HSE06 hybrid DFT run on near-interfacial V_O defect containing 2 added H atoms, a-HfO2 on a-SiO2, distance from interface 1 into the amorphous HfO2: 5.5 Å (remark: one site in one model) finished: net spin moment, q = +2 = 0.00 μB